Calculated properties

Within r²SCAN, Mg and Si co-doped wurtzite AlN (16.7% and 16.7% of cation sites, respectively) ((0001) epitaxial film, biaxial strain of -3%, alloy modelled by one Al32Mg8Si8N48 SQS, spatially uniform P reversal passing through hexagonal BN-like layers) (remark: the same calculation in r2SCAN+rVV10 missed its lab check; real films switch at far lower fields) is found to have a forward intrinsic coercive field (maximum-slope estimate from the switching path) of 55.5 MV/cm and a backward-switching intrinsic E_c, from the steepest gradient of the energy–polarization path of 56.9 MV/cm. polar orthorhombic (Pca21) ZrO2 with Sn on 6.25% of the cation sites ((001) film at 0% biaxial strain, one quasi-random Zr30Sn2O64 cell, uniform polarization reversal with oxygen crossing the cation planes, through Pbcm) was studied in GGA-PBEsol (remark: the same calculation in r2SCAN+rVV10 missed its lab check; real films switch at far lower fields), where its forward intrinsic coercive field (maximum-slope estimate from the switching path) equals 14.1 MV/cm and its backward-switching intrinsic E_c, from the steepest gradient of the energy–polarization path equals 14.1 MV/cm. HfO2 (polar orthorhombic Pca2₁) doped with Gd on 12.5% of the cation sublattice and charge-balanced by vacancies on 3.12% of O sites ((001)-oriented film at 0% epitaxial strain, biaxial, one Hf28Gd4O62 special quasirandom structure, uniform switching through the Pbcm phase, oxygen ions passing through the cation planes) was studied in GGA-PBEsol (remark: the same calculation in r2SCAN+rVV10 missed its lab check; real films switch at far lower fields), where its forward intrinsic coercive field (maximum-slope estimate from the switching path) equals 21.2 MV/cm and its backward-switching intrinsic E_c, from the steepest gradient of the energy–polarization path equals 30.5 MV/cm. Within r2SCAN+rVV10, Ca and Hf co-doped wurtzite GaN (8.33% and 8.33% of cation sites, respectively) ((0001) epitaxial film, biaxial strain of +2%, alloy modelled by one Ga40Ca4Hf4N48 SQS, spatially uniform P reversal passing through hexagonal BN-like layers) (remark: this method missed its lab check; real films switch at far lower fields) is found to have a forward intrinsic coercive field (maximum-slope estimate from the switching path) of 28.4 MV/cm and a backward-switching intrinsic E_c, from the steepest gradient of the energy–polarization path of 27.6 MV/cm. Within r2SCAN+rVV10, wurtzite-type Al0.75Sc0.25N containing O at 6.25% of anion sites and charge-balancing cation vacancies at 2.08% of cation sites ((0001) epitaxial film, biaxial strain of +3%, alloy modelled by one Al35Sc12N45O3 SQS, spatially uniform P reversal passing through hexagonal BN-like layers) (remark: this method missed its lab check; real films switch at far lower fields) is found to have a forward intrinsic coercive field (maximum-slope estimate from the switching path) of 14.6 MV/cm and a backward-switching intrinsic E_c, from the steepest gradient of the energy–polarization path of 13.0 MV/cm. polar orthorhombic (Pca21) Hf0.5Zr0.5O2 with Se on 3.12% of the anion sites (stress-free, one quasi-random Hf16Zr16O62Se2 cell, uniform polarization reversal with oxygen crossing the cation planes, through Pbcm) was studied in GGA-PBEsol (remark: the same calculation in r2SCAN+rVV10 missed its lab check; real films switch at far lower fields), where its forward intrinsic coercive field (maximum-slope estimate from the switching path) equals 12.2 MV/cm and its backward-switching intrinsic E_c, from the steepest gradient of the energy–polarization path equals 13.3 MV/cm. Mg and Ge co-doped wurtzite AlN (8.33% and 8.33% of cation sites, respectively) (stress-free, single Al40Mg4Ge4N48 special quasirandom structure, collective polarization reversal through the hexagonal-BN-like intermediate) was studied in GGA-PBEsol (remark: the same calculation in r2SCAN+rVV10 missed its lab check; real films switch at far lower fields), where its forward intrinsic coercive field (maximum-slope estimate from the switching path) equals 27.2 MV/cm and its backward-switching intrinsic E_c, from the steepest gradient of the energy–polarization path equals 27.2 MV/cm. Within LDA, polar orthorhombic (Pca21) HfO2 with Ti on 6.25% of the cation sites ((111)-oriented film at -2% epitaxial strain, biaxial, one Hf30Ti2O64 special quasirandom structure, uniform switching through the Pbcm phase, oxygen ions passing through the cation planes) (remark: the same calculation in r2SCAN+rVV10 missed its lab check; real films switch at far lower fields) is found to have a forward intrinsic coercive field (maximum-slope estimate from the switching path) of 18.4 MV/cm and a backward-switching intrinsic E_c, from the steepest gradient of the energy–polarization path of 17.3 MV/cm. wurtzite AlN with Ca on 16.7% of the cation sites and Si on 16.7% of the cation sites ((0001) film at +1% biaxial strain, one quasi-random Al32Ca8Si8N48 cell, uniform polarization reversal through the layered hexagonal structure) was studied in LDA (remark: the same calculation in r2SCAN+rVV10 missed its lab check; real films switch at far lower fields), where its forward intrinsic coercive field (maximum-slope estimate from the switching path) equals 35.1 MV/cm and its backward-switching intrinsic E_c, from the steepest gradient of the energy–polarization path equals 36.1 MV/cm.